Calculated properties

crystal; space group; system; theory; result
HfRuRhGa; F4̄3m; +3% biaxial strain in the (001) plane; GGA-PBEsol; "density of states within about 0.2 eV of the Fermi level 0.139 states/eV per atom; energy relative to the unstrained cell 30.16 meV/atom; mean in-plane stress, positive in tension 10.48 GPa"
Sr₃ZnGe₃Si₂; P6̄2m; -; GGA-PBEsol; "density of states within about 0.2 eV of the Fermi level 0.376 states/eV per atom; shear modulus (Hill average) 23.38 GPa; Young's modulus (Hill average) 60.03 GPa; elastic constant C11 76.69 GPa; elastic constant C12 34.75 GPa; elastic constant C13 29.19 GPa"
Ti₄CO; P2/m; on the lattice of Zr4CO; HSE; density of states within about 0.2 eV of the Fermi level 0.609 states/eV per atom
ZrHfAlC; P-3m1; on the lattice of ZrNbAlC; r²SCAN; density of states within about 0.2 eV of the Fermi level 0.313 states/eV per atom
Nb₅Ta; C2/m; -; HSE; density of states within about 0.2 eV of the Fermi level 1.180 states/eV per atom
ordered Rb₀.₅Cs₀.₅O₃; Cmmm; -; r²SCAN; density of states within about 0.2 eV of the Fermi level 1.531 states/eV per atom
Ti₄PdAg₃; P4/mmm; on the lattice of Sc4PdAg3; WC; "density of states within about 0.2 eV of the Fermi level 1.351 states/eV per atom; spin polarisation near the Fermi level 25.82 %; largest spin moment on one atom 0.892 μB"
rhombohedral Ni₃C; -; +1% uniaxial strain along [11-20]; BEEF-vdW; "density of states within about 0.2 eV of the Fermi level 0.656 states/eV per atom; energy relative to the unstrained cell 0.433 meV/atom; uniaxial stress, positive in tension 1.405 GPa"
Ta2ZnGa3; R-3m; -; rev-vdW-DF2; density of states within about 0.2 eV of the Fermi level 0.239 states/eV per atom
W₅Nb₃; Pm; -; DFT-LDA; density of states within about 0.2 eV of the Fermi level 0.789 states/eV per atom
tetra-auricupride (AuCu); -; +2% uniaxial strain along [110], other dimensions held; HSE; "density of states within about 0.2 eV of the Fermi level 0.233 states/eV per atom; mean Fermi velocity 11.23 10⁵ m/s; energy relative to the unstrained cell 3.740 meV/atom; uniaxial stress, positive in tension 3.900 GPa"
W₃NbC₄; Amm2; -; r2SCAN+SOC; density of states within about 0.2 eV of the Fermi level 0.375 states/eV per atom
Si₅CGe₄; R3m; -2% uniaxial strain along [0001]; GGA-PBEsol; "density of states within about 0.2 eV of the Fermi level 0.091 states/eV per atom; energy relative to the unstrained cell 4.615 meV/atom; uniaxial stress, positive in tension -3.898 GPa"
WAgGa; P4/nmm; -; HSE12; density of states within about 0.2 eV of the Fermi level 0.232 states/eV per atom
Ti₂PdAu; Fm3̄m; on the lattice of Sc2PdAu; TM; "density of states within about 0.2 eV of the Fermi level 1.401 states/eV per atom; mean Fermi velocity 2.534 10⁵ m/s; spin polarisation near the Fermi level 40.16 %; largest spin moment on one atom 0.783 μB"
TiNi2Al3; P4/mmm; on the lattice of CoNi2Al3; GGA-PBEsol; density of states within about 0.2 eV of the Fermi level 0.453 states/eV per atom